{"formula": "monoclinic AgTl3Te2", "sg": "#14", "xc": "DFT-PBEsol", "shortest nearest-neighbor distance [Å]": 2.799}
{"formula": "monoclinic MgMnBi2S4Cl2", "sg": "#12", "xc": "hybrid DFT (HSE06)", "remark": "not the ground state", "shortest nearest-neighbor distance [Å]": 2.534}
{"formula": "Ti2Nb2C3", "sg": "C2/m", "xc": "DFT (r2SCAN)", "shortest nearest-neighbor distance [Å]": 2.115}
{"formula": "Ag2Pd3Sn", "sg": "C2/m", "xc": "DFT (r2SCAN)", "shortest nearest-neighbor distance [Å]": 2.762}
{"formula": "Rb2ZrCl2I4", "sg": "C2/m", "xc": "DFT (r2SCAN)", "shortest nearest-neighbor distance [Å]": 2.445}
{"formula": "monoclinic La3IrPt2", "sg": "#12", "xc": "DFT (r2SCAN)", "shortest nearest-neighbor distance [Å]": 2.852}
{"formula": "monoclinic K2HgTe2", "sg": "#12", "xc": "hybrid DFT (HSE06)", "shortest nearest-neighbor distance [Å]": 2.613}
{"formula": "monoclinic Au3Ag4In2", "sg": "#12", "xc": "DFT (r2SCAN)", "shortest nearest-neighbor distance [Å]": 2.878}
{"formula": "Ag4Al7", "sg": "C2/m", "xc": "DFT (r2SCAN)", "shortest nearest-neighbor distance [Å]": 2.733}
{"formula": "CoCu2", "sg": "P2/m", "xc": "DFT (r2SCAN)", "shortest nearest-neighbor distance [Å]": 2.356}
{"formula": "monoclinic InGa5N6", "sg": "#5", "xc": "hybrid DFT (HSE06)", "shortest nearest-neighbor distance [Å]": 1.944}
{"formula": "Ca3Ni2Ga4", "sg": "C2/m", "xc": "DFT (r2SCAN)", "shortest nearest-neighbor distance [Å]": 2.361}